Calculated properties

Task: estimate the DD-PBE0 on HSE06 geometries result for B on Ga's site next to a vacancy of As in zinc-blende GaAs [F-43m] (charge 0, spin 1/2, about Cs symmetry, nucleus: As with 4 Ga at 2.45 to 2.46 Å, 5.87 Å from the atom with the most spin, mean of 2 alike) (remark: this charge is never the stable one; the isotropic part lacks core polarization).
Answer: A_iso(⁷⁵As) 88.3 MHz and ⁷⁵As dipolar hyperfine coupling A_dip (A∥ = A_iso + 2A_dip) 5.96 MHz